Simulation summary

compound	space group	system	functional	remark	top optical phonon [cm⁻¹]
YRh₃C	No. 221	uniaxial strain ε = +1.5% along [111]	r²SCAN+D3(BJ)	without LO-TO splitting	339
MnCoNiSi	F-43m	-	SevenNet-l3i5 (machine-learned potential)	without LO-TO splitting	288
InScO3	R32	-	MACE-MPA-0 (machine-learned potential)	without LO-TO splitting	590
B₂Te₅	No. 87	-	DFT (PBEsol)	without LO-TO splitting	633